Computed values

harmonic transition-state theory on r2SCAN+rVV10//rev-vdW-DF2 gives the reaction Ru(chd)(CO)3* → Ru(chd)(CO)2* + CO* on Ru(10-11) (chd: 1,3-cyclohexadiene) (remark: the same calculation in rev-vdW-DF2 missed its lab check on barriers; no saddle, as the path falls straight to the products) a log10(kf/s⁻¹) at 200 °C of 9.6, a log10(kf/s⁻¹) at 300 °C of 10.2, a log10(kf/s⁻¹) at 400 °C of 10.6, a lg(k_rev/s⁻¹) at 300 °C, site-normalised, unit coverages of 5.8 and a log10 of the reactive sticking coefficient at 300 °C of 0.0. harmonic transition-state theory on optB88-vdW//rev-vdW-DF2 predicts that the reaction Rh(acac)(CO)2* → Rh(acac)(CO)* + CO* on Rh(211) precovered with 5.6 Al per nm² (1.78 nm² cell, acac: acetylacetonate) (remark: the same calculation in rev-vdW-DF2 missed its lab check on clean surfaces' barriers; it may split as it lands; may be too fast, as any rise to the separated fragments isn't counted) has a log10(kf/s⁻¹) at 200 °C of 10.2, a log10(kf/s⁻¹) at 300 °C of 10.7 and a log10(kf/s⁻¹) at 400 °C of 11.0. harmonic transition-state theory on optB88-vdW//rev-vdW-DF2 predicts that the reaction Ir(C2H4)2(acac)* → Ir(CH3C(O)CC(CH3)O)(C2H4)2* + H* on Ir(111) precovered with 7.4 O per nm² (1.61 nm² cell, acac: acetylacetonate) (remark: the same calculation in rev-vdW-DF2 missed its lab check on clean surfaces' barriers; may be too fast, as any rise to the separated fragments isn't counted) has a log10(kf/s⁻¹) at 200 °C of 0.1, a log10(kf/s⁻¹) at 300 °C of 2.6, a log10(kf/s⁻¹) at 400 °C of 4.3 and a log10 of the reactive sticking coefficient at 300 °C, neglecting site blocking by the layer of -4.6. harmonic transition-state theory on optB88-vdW//rev-vdW-DF2 gives H2* dissociation to 2 H* on CO/Mo(321) at a coverage of 9.0 CO/nm² (A = 1.11 nm²) (remark: the same calculation in rev-vdW-DF2 missed its lab check on clean surfaces' barriers; the layer has a lower arrangement that the search missed; the search may have missed a lower arrangement of the layer) a log10(kf/s⁻¹) at 200 °C of 9.5, a log10(kf/s⁻¹) at 300 °C of 10.1, a log10(kf/s⁻¹) at 400 °C of 10.5 and a log10 of the reactive sticking coefficient at 300 °C, neglecting site blocking by the layer of -3.2. harmonic transition-state theory on r2SCAN+rVV10//rev-vdW-DF2 predicts that the bond-breaking step CH2N(CH2)CH2* → CH2NCH2* + CH2* on η2-CuAl(001) (b < c < a) terminated in Al/Cu (remark: the same calculation in rev-vdW-DF2 missed its lab check on barriers; a much lower path may exist) has a log10(kf/s⁻¹) at 200 °C of -4.8, a log10(kf/s⁻¹) at 300 °C of -1.6, a log10(kf/s⁻¹) at 400 °C of 0.6 and a lg(k_rev/s⁻¹) at 300 °C, site-normalised, unit coverages of -6.0. harmonic transition-state theory on RPBE//rev-vdW-DF2 predicts that the reaction Co(tmeda)* → Co* + tmeda* on Si-terminated CoSi2(111) precovered with 2.7 Co per nm² (1.12 nm² cell, tmeda: tetramethylethylenediamine) (remark: the barrier may be far too high, as the path may not begin at the reactant's lowest pose; the barrier may be far too high, as the top wasn't joined to the reactant; no saddle, as the path falls straight to the products) has a log10(kf/s⁻¹) at 200 °C of 4.5, a log10(kf/s⁻¹) at 300 °C of 6.0, a log10(kf/s⁻¹) at 400 °C of 7.1 and a lg(k_rev/s⁻¹) at 300 °C, site-normalised, unit coverages of 5.9. harmonic transition-state theory on RPBE//rev-vdW-DF2 predicts that bond scission Si2H6* → SiH3SiH2* + H* on Ru/Si-terminated CsCl-structure RuSi(110) bearing 2.1 coadsorbed trimethylenemethane per nm² (0.97 nm² cell, tmm: trimethylenemethane) (remark: an adsorbate has partly split; it may split as it lands) has a log10(kf/s⁻¹) at 200 °C of 7.9, a log10(kf/s⁻¹) at 300 °C of 8.8 and a log10(kf/s⁻¹) at 400 °C of 9.5. harmonic transition-state theory on RPBE//rev-vdW-DF2 predicts that the surface reaction SiH4(ads) + Br(ads) → SiH3(ads) + HBr(ads) on Si-terminated hexagonal MoSi2(10-11) (remark: the surface itself rearranges) has a log10 of the forward rate coefficient in s⁻¹ per surface site at 200 °C, for unit coverages of the reactants of -6.8, a log10 of the forward rate coefficient in s⁻¹ per surface site at 300 °C, for unit coverages of the reactants of -3.6 and a log10 of the forward rate coefficient in s⁻¹ per surface site at 400 °C, for unit coverages of the reactants of -1.3. harmonic transition-state theory on RPBE//rev-vdW-DF2 gives the decomposition of SiHCl3* into SiCl3* and H* over Si-terminated C54 TiSi2(111) with CH3 preadsorbed at 8.8 × 10¹⁴ cm⁻² (A = 1.36 nm²) (remark: the surface itself rearranges; the barrier may be too high, as the path starts above the reactants' lowest state; the layer rearranges into a higher form than its reference, and a lower one may exist; may include a further rebuilding of the surface; a lower path, on which other bonds change too, may exist; the barrier may be too low, as DFT didn't follow the whole path; may be too fast, as any rise to the separated fragments isn't counted; the reactant is unbound in this method, so this means little) a log10(kf/s⁻¹) at 200 °C of -6.9, a log10(kf/s⁻¹) at 300 °C of -3.4 and a log10(kf/s⁻¹) at 400 °C of -1.0. harmonic transition-state theory on optB88-vdW//rev-vdW-DF2 gives dissociation of adsorbed NiCl2 into NiCl* and Cl* on Al-terminated Ni2Al3(10-11) (remark: the same calculation in rev-vdW-DF2 missed its lab check on barriers; it probably has a faster way to split) a log10(kf/s⁻¹) at 200 °C of 11.4, a log10(kf/s⁻¹) at 300 °C of 11.6, a log10(kf/s⁻¹) at 400 °C of 11.7, a lg(k_rev/s⁻¹) at 300 °C, site-normalised, unit coverages of 9.4 and a log10 of the reactive sticking coefficient at 300 °C of 0.0. harmonic transition-state theory on RPBE//rev-vdW-DF2 gives cleavage of Al(C2H5)F2* into Al(C2H5)F* + F* on a D0₂₃ ZrAl3(110) slab terminated by Al a log10(kf/s⁻¹) at 200 °C of 9.3, a log10(kf/s⁻¹) at 300 °C of 10.0, a log10(kf/s⁻¹) at 400 °C of 10.4, a lg(k_rev/s⁻¹) at 300 °C, site-normalised, unit coverages of 11.2 and a log10 of the reactive sticking coefficient at 300 °C of 0.0. harmonic transition-state theory on RPBE//rev-vdW-DF2 gives the reaction Cu(hfac)(cod)* → Cu(cyclo[CCH2CH2CHCHCH2CH2CH])(hfac)* + H* on Al-terminated θ-CuAl2(001) precovered with 13.7 H per nm² (1.83 nm² cell, cod: 1,5-cyclooctadiene, hfac: hexafluoroacetylacetonate) (remark: the surface itself rearranges; the layer rearranges into a higher form than its reference, and a lower one may exist; an adsorbed state may be short-lived; it may split as it lands; the barrier may be too high, as the path starts above the reactants' lowest state; may include a further rebuilding of the surface; a lower path, on which other bonds change too, may exist; may be too fast, as any rise to the separated fragments isn't counted) a log10(kf/s⁻¹) at 200 °C of -19.4, a log10(kf/s⁻¹) at 300 °C of -13.9 and a log10(kf/s⁻¹) at 400 °C of -9.9.